{"compound": "amorphous-phase ZrO2", "system": "one He atom, saddle-point configuration at one amorphous cell's Zr4O4 ring bottleneck, nearest atom 1.55 Å from the center in the gas-free matrix, minimum penetrant–matrix distance He–O 2.03 Å", "method": "r2SCAN+rVV10", "remark": "a learned potential made the glass; bonds of the glass change", "net charge on the He atom by Bader partitioning [e]": -0.05, "maximum displacement d_max of any glass atom [Å]": 0.55, "host strain energy [eV]": 0.70}
{"compound": "aminated monoclinic HfO2(001), with 3.8 bridging NH2 and 3.8 bridging OH per nm²", "system": "band of the antisymmetric N-H stretch of NH2 bonded to two Hf (4 modes per cell), in-plane cell area of 1.1 nm²", "method": "GGA-PBEsol", "remark": "such values missed their lab check in r2SCAN+rVV10", "intensity-weighted average harmonic wavenumber [cm⁻¹]": 3482}
{"compound": "the reaction CH3NH* → CH3N* + H* on Cu(111)", "method": "harmonic transition-state theory on optB88-vdW//rev-vdW-DF2", "remark": "the same calculation in rev-vdW-DF2 missed its lab check on barriers", "200 °C forward rate constant, log10(k/s⁻¹)": 0.7, "300 °C forward rate constant, log10(k/s⁻¹)": 2.9, "400 °C forward rate constant, log10(k/s⁻¹)": 4.5, "log10 of the reverse rate coefficient in s⁻¹ per surface site at 300 °C, for unit coverages of the reacting species": 5.0}
{"compound": "HfZrO4", "space_group": "Pc", "system": "N interstitial (N_i), polar orthorhombic phase, Hf and Zr in alternate (001) planes, charge 0, spin 1/2, about C1 symmetry, nucleus: O with 2 Zr at 2.10 to 2.37 Å and 2 Hf at 2.13 to 2.21 Å, 2.64 Å from the atom with the most spin", "method": "DD-PBE0 on HSE06 geometries", "isotropic ¹⁷O hyperfine constant A_iso [MHz]": -10.3, "axial component of the ¹⁷O hyperfine tensor, (A∥ − A_iso)/2 [MHz]": -3.12, "¹⁷O quadrupolar coupling constant CQ [MHz]": -1.06, "site spin magnetisation (Voronoi-cell integration) [electrons]": 0.017}
{"compound": "formation of CH2C* and H* from adsorbed CH3C on (010)-oriented ScSi with Sc/Si surface termination (Miller indices for c < a < b)", "method": "rev-vdW-DF2", "remark": "this method missed its lab check", "activation energy from the adsorbed reactant [eV]": 0.89}
{"compound": "InGaZnO4", "space_group": "P2/m", "system": "H interstitial (H_i), Ga and Zn ordered in rows, charge +1, atom: Ga with 4 O at 1.85 to 1.88 Å, 3.6 Å from the defect", "method": "PBEsol ΔSCF on r2SCAN geometries", "remark": "such values missed their lab check, which had only other elements", "Ga 2p core-level binding energy shift from the defect-free crystal [eV]": 0.58}
{"compound": "anatase (TiO2)", "system": "O-site N (N_O)", "method": "r2SCAN with HSE06 band edges", "remark": "such peaks were too low in GaN; this method missed its lab check on levels", "emission maximum assuming radiative electron capture by a center of charge 0 [eV]": 0.90}
{"compound": "amorphous In-Ga-Zn-O (In:Ga:Zn = 4:2:3)", "system": "O atom (bonded to 1 In and 2 Ga at 1.85 to 2.19 Å), defect-free quenched configuration #5", "method": "HSE06 on r2SCAN geometries", "remark": "such values missed their lab check; a learned potential made the glass", "nuclear quadrupole coupling constant C_Q of ¹⁷O [MHz]": 4.95}
{"compound": "the Σ3 (111)[1-10] symmetric tilt grain boundary in CsCl-type IrAl", "system": "pulled along its normal at 0 K with the lateral lattice held, 32-site bicrystal 4.2 Å across at its narrowest with boundaries 14 Å apart", "method": "r²SCAN", "remark": "not checked against measurements", "change in the ideal tensile strength from the perfect crystal's (that being pulled the same way in its smallest cell) [%]": -20.4}
{"compound": "cubic BAs", "system": "Li interstitial (Li_i), +1 charge state, 1 × 10²⁰ defects per cm³, excluding phonon scattering by free carriers", "method": "r2SCAN + T-matrix and Boltzmann transport", "remark": "this method missed its lab check on dopants that give free carriers", "lattice thermal conductivity at 300 K with a boundary scattering length of 20 nm [W/(m·K)]": 21.6, "lattice thermal conductivity at 300 K with a boundary scattering length of 100 nm [W/(m·K)]": 72.2, "lattice thermal conductivity at 300 K with a boundary scattering length of 1000 nm [W/(m·K)]": 198}
{"compound": "the gas-phase dissociative electron attachment e⁻ + PCl2(SMe) → PCl2 + SMe⁻", "method": "CCSD(T)//ωB97X-D3(BJ)", "remark": "not checked against measurements", "thermochemical threshold at 0 K [eV]": 0.85}
{"compound": "gaseous ZrCl3(OSiH3)⁻", "system": "doublet, anion of: trichloro(siloxo)zirconium", "method": "ωB97X-D3(BJ)", "Zr–Cl distance (center to ligand) [Å]": 2.438, "R_Zr–O [Å]": 1.991, "Cl-Zr-Cl bond angle (min.) [deg]": 98, "largest ∠Cl–Zr–Cl [deg]": 135, "smallest chlorine–zirconium–oxygen angle [deg]": 98, "∠(Cl–Zr–O)_max [deg]": 136}
{"compound": "amorphous-phase CaMgSi2O6", "system": "reaction Ca-O + H2O → Ca-OH + H-O of one molecule with one Ca-O bond, reaction at one typical 2.27 Å bond, where the attacked Ca has 6 O ligands and the departing O binds 1 Si and 2 Ca at 117° and 135° to that bond", "method": "r2SCAN+rVV10", "remark": "this method missed its lab check on reaction energies; a learned potential made the glass; other bonds change too; the search is unsure in glasses with a metal; the attacked bond doesn't fully break", "reaction free energy (25 °C, 1 bar of each gas) [eV]": 0.95, "reaction free energy (400 °C, 1 bar of each gas) [eV]": 1.57, "reaction free energy (900 °C, 1 bar of each gas) [eV]": 2.35}
{"compound": "SiO2", "space_group": "P3121", "system": "α-quartz structure, in tension along [10-11], other stresses relaxed", "method": "r²SCAN", "remark": "the indices depend on the axes' setting, which may be turned 180° about c from the usual one", "true tensile stress σ at ε = 27.5% [GPa]": 46.0, "true tensile stress σ at ε = 30% [GPa]": 49.4, "true tensile stress σ at ε = 32.5% [GPa]": 50.4, "true tensile stress σ at ε = 35% [GPa]": 50.3, "true tensile stress σ at ε = 37.5% [GPa]": 47.2}
{"compound": "Ge–H bond cleavage in the germanium cluster model GeH(GeH3)2-H by HF2⁻ in aqueous solution", "system": "1 further explicit water, etchant at 1 mol/L, direct path with no adduct", "method": "LC-ωPBE-D3(BJ)/SMD//B3LYP-D4", "remark": "this method missed its lab check; the change with temperature is unreliable; with so few waters the separated reactants lie too high, so the etchant seems too reactive; ωB97M-V's barriers for Ge and SiGe are far above those from measured etch rates", "log10 of the Eyring rate constant per bond (s⁻¹) at 80 °C and 1 M etchant": -9.6}
{"compound": "single W atom on free-standing ML 1H-WSe2 with a pair of nearest-neighbour vacant Se columns", "system": "adsorption minimum, periodically repeated 77-atom sheet", "method": "r2SCAN+rVV10", "HOMO energy relative to the vacuum level on the atom's side [eV]": -5.00, "LUMO level, with the atom-side vacuum level as zero [eV]": -4.23}
{"compound": "gas-phase dissociative electron attachment e⁻ + GaMe(SMe) → GaMe + SMe⁻", "method": "PBE0-D3(BJ)//ωB97X-D3(BJ)", "remark": "not checked against measurements", "thermochemical threshold at 0 K [eV]": 0.20}
{"compound": "O_i in a-In-Ga-Zn-O (In:Ga:Zn = 5:1:6)", "system": "where, in charge state 0, a peroxide bond joins an O lying 2.04 Å from Zn and 2.22 Å from In to an O lying 2.36, 2.44 and 2.47 Å from three In atoms", "method": "HSE", "remark": "a learned potential made the glass; not checked against measurements, and a related check on crystals missed; a single hole may be bound too weakly; one site in one model; includes a lasting rearrangement of the glass", "effective two-electron correlation energy (U_eff) [eV]": -0.98}
{"compound": "Ni2ScAl", "space_group": "Fm-3m", "method": "r²SCAN", "remark": "not checked against measurements", "ρ₀λ figure of merit in the constant-mean-free-path approximation [×10⁻¹⁶ Ω m²]": 8.97}
{"compound": "gaseous SeBr", "system": "name: selenium monobromide", "method": "ωB97X-D3(BJ)", "zero-point energy [eV]": 0.021, "harmonic frequency ωe [cm⁻¹]": 346}
{"compound": "In2O3 with an amorphous structure", "system": "In atom (bonded to 5 O; 3.64 Å from the defect) at interstitial H (charge -1; as H on metal; nearest metals In at 1.8 Å, In at 1.9 Å, In at 3.2 Å, In at 3.3 Å and In at 3.4 Å)", "method": "HSE06 on r2SCAN geometries", "remark": "such values missed their lab check, which had only other elements; a learned potential made the glass; usually not the lowest form at this charge; includes a lasting rearrangement of the glass", "nuclear quadrupole interaction constant C_Q(¹¹⁵In) [MHz]": -99}
{"compound": "gaseous GeF2⁺", "system": "doublet, cation of: difluorogermylene", "method": "ωB97X-D3(BJ)", "Hirshfeld charge q(Ge) [e]": 1.14, "Hirshfeld charge per F atom [e]": -0.07, "spin population (Hirshfeld) of the germanium atom": 0.67, "Hirshfeld spin population ρ_spin of each F": 0.17}
{"compound": "H2 on Si-precovered (8.8 nm⁻²), Si-terminated C54-TiSi2(111)", "system": "in-plane cell area 1.36 nm²", "method": "rev-vdW-DF2", "remark": "this method missed its lab check on clean surfaces", "chemisorption or physisorption energy (negative if bound) [eV]": -0.06, "ΔE_ads relative to the clean surface (positive = weaker adsorption) [eV]": -0.01}
{"compound": "aqueous equilibrium [Fe(C2H7NO)(H2O)5]³⁺ ⇌ [Fe(C2H6NO)(H2O)4]²⁺ + H2O + H⁺", "system": "ligand, in any protonation state: ethanolamine", "method": "PBE0-D3(BJ)/SMD//B3LYP-D4 with 12 explicit outer waters", "remark": "the same calculation in ωB97M-V/SMD missed its lab check; the method's mean absolute error on like measurements is 2.2 log units", "pK_a at 25 °C": 0.7}
{"compound": "CoAl", "space_group": "Pm-3m", "system": "freestanding 1.2-nm-thick (110)-oriented thin film, 6 atomic layers thick, top surface covered by an ordered nitrogen overlayer at 8.9 atoms nm⁻², T = 300 K, current ∥ [001]", "method": "GGA-PBEsol", "remark": "not checked against measurements; the adsorbed layer is unstable against desorbing as molecules", "ballistic conductance divided by width (Gb/W) [G₀/nm]": 7.67, "Sharvin conductance per unit cross section GSh/A [×10¹⁵ S/m²]": 0.496, "ballistic conductance per area normalized to the bulk value": 1.02, "relative conductivity σ/σ_bulk (constant-τ approximation, same τ for both)": 0.646, "ballistic conductance normalised by that of the bare film for the same transport direction": 0.740}
{"compound": "pristine (010) facet of Pnma NiSi (smallest lattice constant b)", "system": "surface Si atom (bonded to 4 Ni and Si, and to F of the adsorbate; 0.1 Å above the adsorbate-free surface's top heavy atom) beside reacted CF3 (split into CF2 (on Si) and F (on Si)), surface coverage 0.89 nm⁻²", "method": "r2SCAN+rVV10", "remark": "the thin slab distorts; the surface is metastable, as it has a lower form; other products may be lower", "min. Si-Ni bond distance [Å]": 2.27, "length of the longest silicon–nickel bond [Å]": 2.36, "r(Si-Si) [Å]": 2.59, "Si–F(ads) bond length [Å]": 1.61}
{"compound": "Ni2B", "space_group": "I4/mcm", "system": "r2SCAN-relaxed structure", "method": "PBEsol + Boltzmann transport with a constant mean free path", "remark": "the same calculation in r2SCAN missed its lab check", "apparent charge-carrier density from the modulus of the mean Hall constant at 295 K [×10²² cm⁻³]": 14.9, "μH/λ at 295 K (mean free path λ in nm) [cm² V⁻¹ s⁻¹]": 0.542}
{"compound": "alpha-Si3N4", "space_group": "P31c", "system": "Mg on Si's site, on the 6c site with 4 N neighbours at a mean 1.73 Å", "method": "HSE", "remark": "the host's gap may be too narrow", "(2−/−) charge transition level above the VBM [eV]": 1.50, "(2−/−) charge transition level below the CBM [eV]": 4.63}
{"compound": "a shorted capacitor of tetragonal (P4mm) KNbO3 (001) between Rh-ended RhAl(001) electrodes", "system": "17 cation planes thick, ending in KO, CsCl-type RhAl strained to fit the film, abrupt single-domain model", "method": "r2SCAN+rVV10", "remark": "not checked against measurements", "average out-of-plane polar displacement of cations relative to anions in the bulk [Å]": 0.14}
{"compound": "O vacancy near the interface of SiO2 on Si(001) under 1.5% biaxial compression", "system": "0.3 Å into the Si from interface 1, at a site bonded to 2 Si, Fermi level at the VBM of Si, against O2 molecules", "method": "HSE", "remark": "one site in one model; not checked against measurements", "formation energy of the defect with charge q = 0 [eV]": 4.74}
{"compound": "amorphous oxide of In and Zn in the atomic ratio 1:3", "system": "O atom (bonded to 1 In and 2 Zn at 1.89 to 2.12 Å), defect-free quenched configuration #4", "method": "r²SCAN", "remark": "such values missed their lab check; a learned potential made the glass", "nuclear quadrupole coupling constant C_Q of ¹⁷O [MHz]": -3.69, "electric-field-gradient (EFG) asymmetry η": 0.51}
{"compound": "RhAl", "space_group": "Pm-3m", "system": "freestanding 0.63-nm-thick (110)-oriented thin film, 3 ML, T = 300 K, I ∥ [1-10]", "method": "PBEsol on rescaled r2SCAN geometries", "remark": "not checked against measurements", "ballistic conductance divided by width (Gb/W) [G₀/nm]": 5.47, "Sharvin conductance per unit cross section GSh/A [×10¹⁵ S/m²]": 0.672, "ballistic conductance per area normalized to the bulk value": 1.59, "relative conductivity σ/σ_bulk (constant-τ approximation, same τ for both)": 1.16}